the reaction acac* + NH3* → Hacac* + NH2* on Cu(111), Hacac: acetylacetone (enol), acac: acetylacetonate by harmonic transition-state theory on optB88-vdW//rev-vdW-DF2 (remark: the same calculation in rev-vdW-DF2 missed its lab check on barriers; a lower minimum lies just before the saddle) => log10 of the forward rate constant in s⁻¹ at 200 °C, per site at unit coverages 4.4, log10 of the forward rate constant in s⁻¹ at 300 °C, per site at unit coverages 5.7, log10 of the forward rate constant in s⁻¹ at 400 °C, per site at unit coverages 6.6
alpha-GaN, interstitial nickel, lowest-energy configuration for each charge state by DFT-HSE06 (remark: not checked against measurements) => minimum principal component of the elastic dipole tensor, charge state +1, Fermi level at the valence band maximum (positive for expansion) 12.5 eV, P2 (principal elastic dipole components ordered P1 ≤ P2 ≤ P3, positive = expansive), q = +1, EF = E_VBM 13.4 eV, maximum eigenvalue of the elastic dipole tensor Pij for q = +1 and EF = E_VBM (positive = expansive) 15.9 eV
amorphous In-Ga mixed oxide with a molar In-to-Ga ratio of 1:2, Ga atom (with a share of the trapped electrons; neighbours O at 1.84, 1.84 and 1.94 Å; nearest metal In at 2.70 Å; 3.44 Å from the defect) at interstitial H (charge -1; as a hydroxyl; nearest metals In at 2.6 Å, In at 2.8 Å, Ga at 2.9 Å, Ga at 3.0 Å and Ga at 3.4 Å) by HSE06 ΔSCF on r2SCAN geometries (remark: not checked against measurements; a learned potential made the glass; metals trap two of the electrons, and in HSE06 such forms are almost never as stable as charge +1; without the cell's charged background, about 0.2 eV higher per unit of positive charge) => Ga 2p core-level binding energy shift relative to the Ga average in the defect-free film -0.41 eV
Al0.75Sc0.25N (wurtzite), Gd content 2.08% of cation sites, σ = 0, single SQS configuration, Al35Sc12GdN48 by r2SCAN+rVV10 => ECN(N) 3.8, mean N bond length 1.935 Å
low-density non-crystalline InGaZnO4 (mass density 5.24 g/cm³), H atom (neighbours Zn at 1.76 Å (which has 4 O); nearest O at 2.39 and 2.56 Å) with the most spin in its sphere at interstitial H (charge 0; as H on metal; nearest metals Zn at 1.8 Å, Ga at 3.1 Å, Zn at 3.2 Å, In at 3.2 Å and In at 3.3 Å) by LAK on r2SCAN geometries (remark: a learned potential made the glass; this form is never the stable one in HSE06) => s-orbital spin population in the atom's PAW sphere 0.274 electrons
ZrN (No. 225), free-standing [100] nanowire (d = 0.78 nm), modeled as a periodic Zr9N9 cell of 18 atoms by RPBE on rescaled r2SCAN geometries (remark: not checked against measurements) => energy per atom relative to the bulk crystal at 0 K 0.604 eV/atom, excess energy per unit nominal surface area at 0 K 1.54 J/m^2
β-Ga2O3 (C2/m), interstitial H, charge +1, Cs symmetry, local vibrational mode: the highest of 3, mainly a stretch of O-H by PBEsol at r2SCAN's lattice (remark: rough, as the stretch pulls hard on its neighbours) => harmonic wavenumber ν̃ 1279 cm⁻¹
a fault with a vector of about [0.58 -0.66 0.5], which began as the Rh-rich antiphase boundary on (2 1 0) with displacement vector 1/2[1 -1 1] in CsCl-type RhAl by r2SCAN + Landauer transport (remark: this method missed its lab check on pure metals' clean boundaries; it slid to another displacement vector as it relaxed) => specific resistance (resistance × area) 1.37 fΩ m², electron reflection coefficient R (mean) 37.5 %, Landauer G/A 0.2733 ×10¹⁵ S/m²